Calculated properties

Crystal; Symmetry; System; Theory; Remark; Result
Ag3Li; No. 139; (100) slab, 3.9 Å film; LDA; doubtful; density of states within about 0.2 eV of the Fermi level 0.197 states/eV per atom
Ge2NiTi; No. 31; -; r²SCAN; -; density of states within about 0.2 eV of the Fermi level 0.440 states/eV per atom
B2Co3Ni; No. 42; -; PBE; -; "density of states within about 0.2 eV of the Fermi level 1.204 states/eV per atom; spin polarisation near the Fermi level -52.89 %; largest spin moment on one atom 0.878 μB"
FeSe (ferrous selenide); No. 129; sheet, 2 layers; rev-vdW-DF2; doubtful; density of states within about 0.2 eV of the Fermi level 0.735 states/eV per atom
Fe2MnNi3; No. 47; -; r²SCAN; -; "density of states within about 0.2 eV of the Fermi level 0.583 states/eV per atom; spin polarisation near the Fermi level -49.98 %; largest spin moment on one atom 3.412 μB"
NaO2 (sodium hyperoxide); -; (010) film, about 8 Å thick; PBEsol; -; density of states within about 0.2 eV of the Fermi level 1.156 states/eV per atom
LiLu2Pt; Fm-3m; -; PBEsol; -; "density of states within about 0.2 eV of the Fermi level 0.702 states/eV per atom; mean Fermi velocity 3.177 10⁵ m/s"
NbSi4Ti; No. 38; (010) slab, 3.5 Å film; PBEsol; -; density of states within about 0.2 eV of the Fermi level 0.965 states/eV per atom